Pd on the Ag site (Pd_Ag) in B2 LaAg (site fraction 1/16) was studied in DFT-r2SCAN, where its N(E) within ~0.4 eV of EF equals 0.958 states/eV per atom.
Within DFT-PBEsol, a neutral Pd vacancy defect (v_Pd) in CaPdRhGe2 (I-4m2, No. 119) (25-atom simulation cell) is found to have a N(E) within ~0.4 eV of EF of 0.463 states/eV per atom.
Neutral Mo on the W site (Mo_W) (next to 7 Mo and 1 W) in W3Mo13 (Amm2, No. 38) (32-atom simulation cell) was studied in TM, where its N(E) within ~0.4 eV of EF equals 0.640 states/eV per atom.
Y2CoPtC (P4/mmm, No. 123) was studied in DFT-PBEsol, where its N(E) within ~0.4 eV of EF equals 0.489 states/eV per atom.
Within DFT-PBEsol, In substituting for Ti in NiAs-type TiSe (P63/mmc) (1 in 18) is found to have a N(E) within ~0.4 eV of EF of 0.637 states/eV per atom.
A neutral Te vacancy defect (v_Te) (site 3 of 4) in AuSn3Te4 (R3m, No. 160) (32-atom simulation cell) was studied in HSEsol, where its N(E) within ~0.4 eV of EF equals 0.254 states/eV per atom.
Within DFT-HSE06, a neutral Ti-on-W antisite (site 1 of 3) in Hf3Ti2W3C4 (P3m1) (48-atom cell) is found to have a N(E) within ~0.4 eV of EF of 0.515 states/eV per atom.
Within DFT-HSE06, SrCuGa2Al (I-4m2) is found to have a N(E) within ~0.4 eV of EF of 0.304 states/eV per atom.
Within r²SCAN+SOC, Sn6Sb2TeSe3 (P-1, No. 2) is found to have a N(E) within ~0.4 eV of EF of 0.450 states/eV per atom.
Within DFT (LDA), a substitutional Pb atom (Pb_Al) (site 1 of 4) in Al (P31m, No. 157) (site fraction 1/54) (remark: doubtful) is found to have a N(E) within ~0.4 eV of EF of 0.458 states/eV per atom.
RhAgF6 (R-3, No. 148) was studied in MS-B86bl, where its N(E) within ~0.4 eV of EF equals 0.532 states/eV per atom, its electron spin polarization in an energy window around EF equals -63.65 % and its largest local magnetic moment (spin contribution) equals 0.801 Bohr magnetons.
Within DFT-r2SCAN, Se on the Te site (Se_Te) in Y2BiTe (R-3m, No. 166) (site fraction 1/7) is found to have a N(E) within ~0.4 eV of EF of 0.413 states/eV per atom.